First-principles data

GGA-PBEsol run on Cd2Zn4STe2Se3 (space group Cm), -1% biaxial strain in the (001) plane finished: theoretical direct gap E_g,dir = 0.814 eV
PET-OMat-S (machine-learned potential) run on Ba3Pd2Ag2 (space group Immm) (remark: without LO-TO splitting) finished: ω_max(Γ) = 136 cm^-1